According to HSE06, interstitial H next to interstitial O in hexagonal La2O3 in P-3m1 (charge 0, spin 1/2, about Cs symmetry, nucleus: La with 8 O at 2.34 to 3.02 Å, 2.39 Å from the atom with the most spin) (remark: this charge is never the stable one; the isotropic part lacks core polarization) has an isotropic hyperfine constant a_iso of ¹³⁹La of -19.9 MHz and an anisotropic HF constant b of ¹³⁹La (defined by A∥ = a + 2b) of -0.46 MHz.